First-principles data

Task: estimate the DFT-r2SCAN result for ZrGeSb [#129].
Answer: density 7.46 g/cm³, cohesive energy 4.69 eV/atom and states at Fermi level 0.32 per eV per atom

Q: What does DFT-r2SCAN give for AlYBa2Po5 [#36]?
A: The net magnetic moment is 0.0 μB/atom.